First-principles data

1. CoCu2Cl4 [I-42m]: r2SCAN+U ΔEf -0.77 eV atom⁻¹